| compound | symmetry | case | theory | remark | E_form [eV/atom] | observed |
|---|---|---|---|---|---|---|
| Pd-Ag-Au-Sn compound Pd5Ag2Au2Sn3 | Imm2 | - | PET-MAD-S 1.6 (machine-learned potential) | - | -0.3 | - |
| Ba-Sr-Pd-Cd compound Ba5SrPd4Cd4 | C2/m | - | r2SCAN | - | -0.5 | - |
| Sc2S3 | R-3c | - | r2SCAN+rVV10 | - | -2.3 | Sc2S3 (Fddd): formation enthalpy -1171.5 kJ/mol (298 K) |
| CuAuInAlTe4 | I-4 | - | PBEsol | - | -0.2 | - |
| Ta5Ge (tantalum germanide) | Cmmm | - | OFR2 | doubtful: it includes the strain energy of another functional's geometry | -0.1 | - |
| Ru-Rh-Pd compound RuRh2Pd | P4/mmm | - | LDA | doubtful: it includes the strain energy of another functional's geometry | 0.0 | - |
| InAlPSb | P3m1 | - | BLYP | - | -0.3 | - |
| Pt4TiSi3 (platinum titanium silicide) | Cmm2 | - | LDA | doubtful: it includes the strain energy of another functional's geometry | -0.6 | - |
| WSi2C3 | Imm2 | - | HSE06 | doubtful: it includes the strain energy of another functional's geometry | 0.3 | - |
| tetragonal Ru2Si3 | P-4c2 | - | r2SCAN | - | -0.6 | - |
| In2SnGeTe4 | P2/m | - | SevenNet-l3i5 (machine-learned potential) | - | -0.2 | - |
| Al4BN4P | Cm | - | r2SCAN | - | -1.0 | - |
| CuSnSbSe3 | P21/m | - | SCAN+rVV10 | doubtful: it includes the strain energy of another functional's geometry | -0.2 | - |
| Co-Cu-Al compound CoCu2Al | R3m | - | PET-OMat-S (machine-learned potential) | - | 0.0 | - |
| MgBeZn2Te4 (magnesium beryllium zinc telluride) | P3m1 | - | HSE06 | - | -0.6 | - |
| Pt-Al compound Pt5Al | P-62m | - | r2SCAN | - | -0.4 | - |
| Mg4RuRhIrAu | P2/m | - | HSE06 | doubtful: it includes the strain energy of another functional's geometry | -0.4 | - |
| Co3Ga4 | R-3m | - | LDA | doubtful: it includes the strain energy of another functional's geometry | -0.4 | - |
| SnPt3S8 (tin platinum sulfide) | P-3m1 | - | PET-MAD-S 1.6+D3(BJ) (machine-learned potential) | - | -0.6 | - |
| Ta-Re-W-Mn compound Ta4ReWMn2 | Pmm2 | - | PBEsol | - | -0.2 | - |
| Y2Sb (yttrium antimonide) | P4/nmm | - | LDA | doubtful: it includes the strain energy of another functional's geometry | -0.9 | - |
| monazite-type lanthanum vanadate | - | - | LDA | doubtful: it includes the strain energy of another functional's geometry | -3.3 | - |
| NbSeSI2 | P-1 | ultrathin sheet, layer number N = 1 | r2SCAN+rVV10 | doubtful: it includes the strain energy of another functional's geometry | -0.8 | - |
| InGa3Al2N4P2 | C2 | - | SevenNet-l3i5 (machine-learned potential) | - | -0.4 | - |